According to optB88-vdW on rev-vdW-DF2 geometries, an ordered monolayer of the carboxylic acid C12H24O3 (R-COOH → RCOO* + H*, R = 11-hydroxyundecyl, H* on a surface anion) on uncovered (110) surface of SnO₂ with the rutile structure (remark: not checked against measurements; sensitive to the slab's thickness; a small difference, which magnifies errors) has a differential reaction energy per molecule from 2.33 to 3.11 molecules/nm² (negative = favorable) of -3.3 eV.

According to optB88-vdW on rev-vdW-DF2 geometries, an ordered monolayer of the thiol C11H24OS (R-SH → RS* + ½ H2, R = 11-hydroxyundecyl) on unmodified nickel (111) (remark: not checked against measurements; a small difference, which magnifies errors) has a differential reaction energy per molecule from 3.85 to 4.81 molecules/nm² (negative = favorable) of -2.8 eV and a differential reaction energy per molecule from 4.81 to 5.50 molecules/nm² (negative = favorable) of -3.2 eV.

According to BEEF-vdW on rev-vdW-DF2 geometries, an ordered monolayer of the phosphonic acid C6H7O3P (R-PO(OH)2 → RPO3* + H2, R = phenyl) on unmodified silver (111) (remark: not checked against measurements; a small difference, which magnifies errors) has a differential reaction energy per molecule from 3.47 to 3.97 molecules/nm² (negative = favorable) of 3.7 eV and a differential reaction energy per molecule from 3.97 to 4.63 molecules/nm² (negative = favorable) of 1.1 eV.

At the rev-vdW-DF2 level, an ordered monolayer of the phosphonic acid C4H11O3P (R-PO(OH)2 → RPO3H* + H*, R = butyl, H* on a surface anion) on bare tetragonal SrTiO3(001), SrO-ended (remark: not checked against measurements; a small difference, which magnifies errors; at one density or more, protons moved, so the layer isn't quite the equation's product; at one density or more, includes a rearrangement of the surface) shows a differential reaction energy per molecule from 2.20 to 3.30 molecules/nm² (negative = favorable) of -2.1 eV.

According to BEEF-vdW on rev-vdW-DF2 geometries, an ordered monolayer of the phosphonic acid C6H2F5O3P (R-PO(OH)2 → RPO3H* + ½ H2, R = pentafluorophenyl) on bare Al(111) (remark: not checked against measurements; a thicker slab binds a little more weakly; a small difference, which magnifies errors) has a differential reaction energy per molecule from 2.90 to 3.63 molecules/nm² (negative = favorable) of -2.8 eV and a differential reaction energy per molecule from 3.63 to 4.15 molecules/nm² (negative = favorable) of -1.6 eV.

According to r²SCAN+rVV10 on rev-vdW-DF2 geometries, an ordered monolayer of the carboxylic acid C8H8O2 (R-COOH → RCOO* + H*, R = benzyl, H* on a surface anion) on uncovered (110) surface of TiO₂ with the rutile structure (remark: not checked against measurements; sensitive to the slab's thickness; a small difference, which magnifies errors; at one density or more, not every molecule is bonded to the surface; at one density or more, protons moved, so the layer isn't quite the equation's product) has a differential reaction energy per molecule from 3.49 to 5.23 molecules/nm² (negative = favorable) of -0.7 eV.

At the rev-vdW-DF2 level, an ordered monolayer of the phosphonic acid C7H9O3P (R-PO(OH)2 → RPO3H* + ½ H2, R = benzyl) on unmodified cobalt (0001) (remark: not checked against measurements; a small difference, which magnifies errors) shows a differential reaction energy per molecule from 3.17 to 3.81 molecules/nm² (negative = favorable) of -2.3 eV and a differential reaction energy per molecule from 3.81 to 4.76 molecules/nm² (negative = favorable) of -2.3 eV.

According to r²SCAN+rVV10 on rev-vdW-DF2 geometries, an ordered monolayer of the phosphonic acid C6H7O3P (R-PO(OH)2 → RPO3H* + H*, R = phenyl, H* on a surface anion) on uncovered (110) surface of GeO₂ with the rutile structure (remark: not checked against measurements; sensitive to the slab's thickness; a small difference, which magnifies errors; at one density or more, not every molecule is bonded to the surface; at one density or more, protons moved, so the layer isn't quite the equation's product; at one density or more, a proton has passed between the heads, so the equation gives their average form) has a differential reaction energy per molecule from 3.74 to 4.20 molecules/nm² (negative = favorable) of -0.8 eV.